* C18H26CuN4O4 (P-1): r2SCAN+rVV10 shifted to the HSE06 gap absorption threshold for vertical transitions at α = 1 μm⁻¹ 4.59 eV, calculated onset–gap separation (E_onset − E_gap) 0.87 eV, absorption threshold for vertical transitions at α = 10 μm⁻¹ 5.20 eV, 589 nm absorption coefficient due to k-conserving transitions 0.00 per μm, ideal solar cell efficiency for a 0.5 μm thick absorber with direct absorption only 0.1 %